Crystal & Space group & System & Functional & Remark & Result \\
\hline
Sr$_3$CaF$_8$ & I4/mmm & neutral F self-interstitial ($\mathrm{F_{i}}$), 48-atom supercell & LDA & - & net spin magnetic moment per cell 0.997 μ_B; largest atomic spin magnetic moment 0.390 μ_B \\
Ag$_2$SiS$_3$ & P2$_1$/c & Mn on the Ag site ($\mathrm{Mn_{Ag}}$) (3-fold site), 1-in-8 replacement & PBEsol & - & net spin magnetic moment per cell 4.083 μ_B; largest atomic spin magnetic moment 3.517 μ_B \\
Cd4HgZn3Se8 & P3m1 & Sb substituting for Se (site 4 of 8), 1 in 24 & r2SCAN+D3(BJ)-ATM & doubtful: the moment doesn't fit the electron count, so bands are partly filled on this k-mesh & net spin magnetic moment per cell 0.538 μ_B; largest atomic spin magnetic moment 0.134 μ_B \\
Rb2NiAs2 & Cmcm & neutral Rb vacancy (16-fold site), 30-atom cell & optB88-vdW & - & net spin magnetic moment per cell 1 μ_B; largest atomic spin magnetic moment 0.229 μ_B \\
1T-PtS$_2$ & - & Bi on the S site ($\mathrm{Bi_{S}}$), 1-in-18 replacement & LDA & doubtful & net spin magnetic moment per cell 0.234 μ_B; largest atomic spin magnetic moment 0.023 μ_B \\
Ba$_2$Ag$_2$Se$_3$ & P$\bar{1}$ & Ni on the Ag site ($\mathrm{Ni_{Ag}}$) (site 2 of 2), 1-in-8 replacement & r2SCAN+rVV10 & - & net spin magnetic moment per cell 1 μ_B; largest atomic spin magnetic moment 0.947 μ_B \\
CdIn4As4Se & R3m & Ge substituting for As (site 1 of 4), 1 in 16 & WC & doubtful: the moment doesn't fit the electron count, so bands are partly filled on this k-mesh & net spin magnetic moment per cell 0.615 μ_B; largest atomic spin magnetic moment 0.176 μ_B \\
AlN & - & Li on the Al site ($\mathrm{Li_{Al}}$), 1-in-36 replacement & r2SCAN & - & net spin magnetic moment per cell 2 μ_B; largest atomic spin magnetic moment 0.460 μ_B \\
CaB$_2$O$_4$ & P1 & neutral missing B atom ($\mathrm{v_{B}}$) (3-fold site), 28-atom supercell & PBEsol & - & net spin magnetic moment per cell 1 μ_B; largest atomic spin magnetic moment 0.617 μ_B \\
Co$_3$CuAl$_2$ & P4mm & neutral missing Al atom ($\mathrm{v_{Al}}$) (next to 4 Al, 6 Co and 4 Cu), 24-atom supercell & PBEsol & doubtful & net spin magnetic moment per cell 10.29 μ_B \\
Y$_2$VO$_5$ & C2/c & Ca on the vanadium site ($\mathrm{Ca_{V}}$), 1-in-4 replacement & r2SCAN+D3(BJ) & - & net spin magnetic moment per cell 1 μ_B; largest atomic spin magnetic moment 0.694 μ_B \\
alpha-NiMoO$_4$ & - & Ta on the Mo site ($\mathrm{Ta_{Mo}}$) (site 1 of 2), 1-in-4 replacement & vdW-DF2 & - & net spin magnetic moment per cell 7 μ_B; largest atomic spin magnetic moment 1.516 μ_B \\
YInGeS$_4$ & P2$_1$ & Zr on the Y site ($\mathrm{Zr_{Y}}$), 1-in-4 replacement & rMS-RPBEl & - & net spin magnetic moment per cell 0.997 μ_B; largest atomic spin magnetic moment 0.524 μ_B \\
InGa$_3$Te$_3$Se & P3m1 & As on the Se site ($\mathrm{As_{Se}}$), 1-in-4 replacement & CAM-B3LYP & doubtful & net spin magnetic moment per cell 0.500 μ_B; largest atomic spin magnetic moment 0.128 μ_B \\
Ra$_2$ZrO$_4$ & I4/mmm & neutral missing Zr atom ($\mathrm{v_{Zr}}$), 35-atom supercell & r2SCAN & - & net spin magnetic moment per cell 4 μ_B; largest atomic spin magnetic moment 0.816 μ_B \\
Sr2CuZn2Sb3 & P63/mmc & neutral Zn-on-Cu antisite, 48-atom cell & r2SCAN+rVV10 & doubtful: the moment doesn't fit the electron count, so bands are partly filled on this k-mesh & net spin magnetic moment per cell 0.556 μ_B; largest atomic spin magnetic moment 0.062 μ_B \\
wolframite-type GaTaO$_4$ & - & Se on the Ga site ($\mathrm{Se_{Ga}}$), 1-in-4 replacement & r2SCAN & - & net spin magnetic moment per cell 1 μ_B \\
SnSSe & I2$_1$2$_1$2$_1$ & As on the Se site ($\mathrm{As_{Se}}$), 25% As substitution & LDA & - & net spin magnetic moment per cell 1 μ_B; largest atomic spin magnetic moment 0.352 μ_B \\
MgGd$_3$AlS$_7$ & P6$_3$ & neutral missing Gd atom ($\mathrm{v_{Gd}}$), 24-atom supercell & HSE06 & doubtful & net spin magnetic moment per cell 32.5 μ_B; largest atomic spin magnetic moment 6.872 μ_B \\
β-SeO$_2$ & - & H on the O site ($\mathrm{H_{O}}$) (site 3 of 3), 1-in-16 replacement & MS2 & - & net spin magnetic moment per cell 1 μ_B; largest atomic spin magnetic moment 0.345 μ_B \\
NbV$_3$O$_8$ & Pm & neutral missing vanadium atom ($\mathrm{Va_{V}}$) (site 1 of 3), 24-atom supercell & HISS & - & net spin magnetic moment per cell 3 μ_B; largest atomic spin magnetic moment 0.799 μ_B \\
Sr2H2BrI & P4mm & S substituting for Br, 1 in 4 & TM & - & net spin magnetic moment per cell 1 μ_B; largest atomic spin magnetic moment 0.427 μ_B \\
Sc$_5$GaN$_6$ & Pmmm & C on the N site ($\mathrm{C_{N}}$) (site 2 of 4), 1-in-24 replacement & r2SCAN & doubtful & net spin magnetic moment per cell 0.435 μ_B; largest atomic spin magnetic moment 0.144 μ_B \\
Ti3SiO8 & P2/m & neutral O vacancy (site 2 of 4), 48-atom cell & r2SCAN+D3(BJ) & - & net spin magnetic moment per cell 2 μ_B; largest atomic spin magnetic moment 0.297 μ_B \\
CsKCdSn & Amm2 & neutral missing K atom ($\mathrm{v_{K}}$), 32-atom supercell & LDA & doubtful: the moment doesn't fit the electron count, so bands are partly filled on this k-mesh & net spin magnetic moment per cell 0.728 μ_B; largest atomic spin magnetic moment 0.145 μ_B \\
In$_2$Al$_3$P$_3$Sb$_2$ & R3m & Mg on the In site ($\mathrm{Mg_{In}}$) (next to 1 P and 3 Sb), 1-in-8 replacement & r2SCAN & doubtful: the moment doesn't fit the electron count, so bands are partly filled on this k-mesh & net spin magnetic moment per cell 0.556 μ_B; largest atomic spin magnetic moment 0.071 μ_B \\
Hf$_2$PtS$_6$ & P$\bar{3}$m1 & I on the S site ($\mathrm{I_{S}}$) (site 3 of 3), 1-in-24 replacement & optB86b-vdW & doubtful & net spin magnetic moment per cell 0.001 μ_B; largest atomic spin magnetic moment 0.000 μ_B \\
ScCo4Au & F-43m & Ga substituting for Au, 1 in 4 & PBEsol & doubtful & net spin magnetic moment per cell 20.34 μ_B \\
Ba$_4$PI$_5$ & P$\bar{1}$ & Te on the I site ($\mathrm{Te_{I}}$) (site 3 of 3), 1-in-15 replacement & TASK & - & net spin magnetic moment per cell 1.018 μ_B \\
Cu$_4$In$_3$AlO$_8$ & C2/m & neutral O self-interstitial ($\mathrm{O_{i}}$), 32-atom supercell & r2SCAN & - & net spin magnetic moment per cell 2 μ_B; largest atomic spin magnetic moment 0.412 μ_B \\
X1-Lu$_2$SiO$_5$ & - & H on the O site ($\mathrm{H_{O}}$) (site 2 of 5), 1-in-20 replacement & r2SCAN & - & net spin magnetic moment per cell 1 μ_B; largest atomic spin magnetic moment 0.088 μ_B \\
Na2LaO6I & R-3 & F substituting for O, 1 in 18 & r2SCAN+D3(BJ)-ATM & - & net spin magnetic moment per cell 1 μ_B; largest atomic spin magnetic moment 0.163 μ_B \\